We ran DFT (LDA) on HfTi₂V₂N₅ in R-3m (remark: doubtful: it includes the strain energy of another functional's geometry) and found that its E_form is -2.05 eV/atom.
We ran DFT (LDA) on orthorhombic Co₂Si (remark: doubtful: it includes the strain energy of another functional's geometry) and found that its E_form is -0.59 eV/atom. In the lab, it shows a formation enthalpy of -115 kJ/mol (298 K).
We ran MACE-MPA-0 (machine-learned potential) on Zr₄O₇S in Pmm2 and found that its E_form is -3.15 eV/atom.
When Zn₂AsI in R-3m is calculated with WC (remark: doubtful: it includes the strain energy of another functional's geometry), the E_form is -0.17 eV/atom.
When BaPb₃ in Pm-3m is calculated with DFT-PBEsol, the E_form is -0.41 eV/atom. In the lab, BaPb3 (R-3m) shows a formation enthalpy of -42 kcal/mol (298 K).
We ran SevenNet-l3i5 (machine-learned potential) on AuNiIn in P6₃/mmc and found that its E_form is -0.08 eV/atom.
We ran MACE-MPA-0 (machine-learned potential) on Al₂PCl in Pmn2₁ and found that its E_form is -0.63 eV/atom.
We ran rev-vdW-DF2 on Hg2ZnTe3 in I-4m2 and found that its E_form is -0.19 eV/atom.
We ran DFT (LDA) on InAlPAs in P3m1 and found that its E_form is -0.34 eV/atom.
We ran revPBE on AuCoIn in P63/mmc (remark: doubtful: it includes the strain energy of another functional's geometry) and found that its E_form is 0.25 eV/atom.
When GeTi₃O₈ in C2 is calculated with TPSS (remark: doubtful: it includes the strain energy of another functional's geometry), the E_form is -2.60 eV/atom.
When TaNbS₂Te₂ in P-6m2 is calculated with r2SCAN+rVV10 (remark: doubtful: it includes the strain energy of another functional's geometry), the E_form is -0.75 eV/atom.
We ran DFT-PBEsol on FeTeSe in Pmn21 and found that its E_form is -0.34 eV/atom.
We ran DFT-PBE on Hf2BO in R-3m and found that its E_form is -1.60 eV/atom.
We ran revPBE on MgCdSSe in R3m and found that its E_form is -0.84 eV/atom.
When CoNiSn2 in Pnnm is calculated with r2SCAN+rVV10 (remark: doubtful: it includes the strain energy of another functional's geometry), the E_form is -0.09 eV/atom.
When TaTi2Si3C6 in P3m1 is calculated with DFT-r2SCAN (remark: doubtful: it includes the strain energy of another functional's geometry), the E_form is -0.25 eV/atom.
We ran DFT (LDA) on CdSnO₂ in P4mm (remark: doubtful: it includes the strain energy of another functional's geometry) and found that its E_form is -1.17 eV/atom.
We ran DFT-PBE on HgSiSb₂ in P4/mmm (remark: doubtful: it includes the strain energy of another functional's geometry) and found that its E_form is 0.38 eV/atom.
When WMo₅C₆ in Amm2 is calculated with MACE-MPA-0 (machine-learned potential), the E_form is -0.09 eV/atom.
We ran SevenNet-l3i5 (machine-learned potential) on HfZrN2 in Cm and found that its E_form is -1.76 eV/atom.
We ran MACE-MPA-0 (machine-learned potential) on B₃AlN₂Sb₂ in P3m1 and found that its E_form is 0.17 eV/atom.
We ran PET-MAD-S 1.6 (machine-learned potential) on GeSb₂S₂Te₂ in I-4m2 and found that its E_form is 0.00 eV/atom.
When InScO3 in P63/mmc is calculated with DFT-PBEsol, the E_form is -2.59 eV/atom.
We ran RPBE on Hf₂ZrNbSi₄ in Pmm2 (remark: doubtful: it includes the strain energy of another functional's geometry) and found that its E_form is -0.41 eV/atom.
We ran PET-OMat-S (machine-learned potential) on Sb₃B₅N₈ in P3m1 (remark: doubtful: it includes the strain energy of another functional's geometry) and found that its E_form is 0.17 eV/atom.
We ran WC on InGaO3 in R3c (remark: doubtful: it includes the strain energy of another functional's geometry) and found that its E_form is -1.77 eV/atom.
When HfTiSi₂O₈ in Immm is calculated with RPBE, the E_form is -2.71 eV/atom.
When Pt₃B in Pnma is calculated with SCAN (remark: doubtful: it includes the strain energy of another functional's geometry), the E_form is -0.18 eV/atom.
When Zn2SSe in Pmn21 is calculated with DFT-r2SCAN, the E_form is -0.91 eV/atom.
We ran r2SCAN+D3(BJ) on In4Ga4S3Se5 in P3m1 (remark: doubtful: it includes the strain energy of another functional's geometry) and found that its E_form is -0.67 eV/atom.
We ran DFT-PBEsol on LiPt3B in P6/mmm and found that its E_form is -0.46 eV/atom.